First-principles data

amorphous mixed oxide of indium, gallium and zinc in the atomic proportions 3:1:1, In atom (bonded to 6 O; 3.25 Å from the defect) at an O vacancy with one H 2.8 Å away (charge -1; as H on metal; the missing O was bonded to 3 In; the metals nearest to the vacant site are In at 1.6 Å, In at 1.8 Å, In at 2.3 Å, In at 3.2 Å and Ga at 3.6 Å) / r²SCAN (remark: not checked against measurements; a learned potential made the glass; it may ionize in a larger cell; metals trap two of the electrons, and in HSE06 such forms are almost never as stable as charge +1; without the cell's charged background, about 0.2 eV higher per unit of positive charge; with the core hole its sign may differ) / initial-state In 1s binding-energy shift (relative to its element's mean in the defect-free film) -0.17 eV / initial-state In 1s binding-energy shift (relative to the same atom without the defect) -0.03 eV
gas-phase abstraction Ru(C6H6)(chd) + Br → Ru(cyclo[CH2CHCHCHCHCH])(C6H6) + HBr, chd: 1,3-cyclohexadiene / r²SCAN-D4//ωB97X-D3(BJ) (remark: the same calculation in ωB97M-V missed its lab check on transition metals' reaction enthalpies) / reaction enthalpy at 298 K -21.1 kJ/mol
oxygen vacancy with incorporated hydrogen near the interface between amorphous HfO2 and the amorphous Al2O3 beneath it, at a depth of 0.1 Å in amorphous Al2O3 from interface 1 / TASK (remark: one site in one model; one charge is only metastable; the glass itself may hold the carrier; the passivant doesn't stay bonded at the defect; the defect moves or rebonds away from this site; its depth differs with its charge; the same calculation in HSE06 missed its lab check) / transition level above valence band of amorphous HfO2 (+4/+3) -0.68 eV
Pt/a-Al2O3/Pt junction with (111)-oriented electrodes, O atom (bonded to 3 Al at 1.78 to 1.84 Å; 4.8 Å into the amorphous Al2O3 from the electrode's outer plane) in a stack / r²SCAN ΔSCF (remark: atoms' shifts narrowly missed their lab check; one small model of the interface; the oxide's binding energies are probably too high) / core-level O 1s binding energy (from the Fermi level, calibrated to one measured line) 530.79 eV
clean Pd(111), surface Pd atom (bonded to 9 Pd, and to Hf of the adsorbate; level with the adsorbate-free surface's top heavy atom; one of 3 alike) beside intact adsorbed HfCl4, adsorbed at an areal density of 0.95/nm² / r²SCAN on r²SCAN+rVV10 geometries / Bader charge of Pd (ground state) -0.14 e / Bader charge of Pd (with the core hole, counting its charge) 0.09 e
hydroxyl-covered monoclinic ZrO2(-111) with a bridging OH density of 4.5 × 10¹⁴ cm⁻², surface Zr atom (bonded to 6 O, and to O of the adsorbate; 1.2 Å below the adsorbate-free surface's top heavy atom) beside intact adsorbed SiMe3(OMe), adsorbed at an areal density of 0.75/nm² / HSE06 ΔSCF on r²SCAN+rVV10 geometries (remark: its lab check passed, but had no case like this; its calibration, in a metal, may not carry over; a bond of the surface opens; less sure for a transition metal in a compound) / core-level Zr 3d5/2 binding energy (from the vacuum level of the adsorbate-free surface, calibrated to one measured line) 186.51 eV
monoclinic HfO2 (P21/c), C on O's site next to Lu on Hf's site, charge +2, spin 1/2, on the O site with 3 Hf at a mean 2.08 Å, about C1 symmetry, nucleus: O with 4 Hf at 2.12 to 2.28 Å, 2.56 Å from the atom with the most spin / PBEsol on HSE06 geometries / isotropic ¹⁷O hyperfine coupling a -7.71 MHz / axial ¹⁷O hyperfine coupling b (A∥ = a + 2b) -2.71 MHz / quadrupole coupling eQVzz/h of ¹⁷O -1.03 MHz / net spin on the atom (in its Voronoi cell) 0.022 electrons
monoclinic (P21/c) Hf0.5Zr0.5O2 with Al on 6.25% of the cation sites and P on 6.25% of the cation sites, stress-free, one quasi-random Hf14Zr14Al2P2O64 cell / r²SCAN (remark: not checked against measurements; a more distorted form of the stress-free monoclinic phase is lower) / shortest edge of the pseudocubic cell 5.130 Å / middle edge of the pseudocubic cell 5.172 Å / longest edge of the pseudocubic cell 5.343 Å